DFT results

Formula & Space group & Theory & Result \\
\hline
BaLa2F8 & P4/mmm, No. 123 & DFT-r2SCAN & mean Bader charge (Ba) 1.75 e; mean Bader charge (La) 2.38 e; mean Bader charge (F) -0.81 e \\
C4H6N4O7 & P-1 & r2SCAN+rVV10 & electron mass (at 18° from c) 13 m_e; electron mass (at 24° from the normal to the ac plane) 22 m_e \\
C18H18Br2N2O2 & P-1 & r2SCAN+rVV10 & electron mass (at 4° from a) 1.3 m_e; electron mass (at 12° from the normal to the ab plane) 7.2 m_e; electron mass (at 12° from b) 9.7 m_e \\
Ta5Zn & P4/mmm & DFT-r2SCAN & absorption of a small sphere in water (400 to 700 nm) 15 μm²/μm³; absorption of a small sphere in water (700 to 1350 nm) 4.6 μm²/μm³ \\